Calculated properties

O-covered Al(110) at a coverage of 26.7 O atoms/nm², starting from the clean surface, 0.90 nm² surface cell by r²SCAN+rVV10 (remark: a rebuilt layer, which a real surface needn't reach; from a provisional projection) → average ICOHP per intact Al–Al back bond before the surface is modified, for a lifted surface Al that goes on to bind 4 added O -2.02 eV, average ICOHP of the intact back bonds to Al after modification, for a lifted surface Al atom bonded to 4 added O -0.58 eV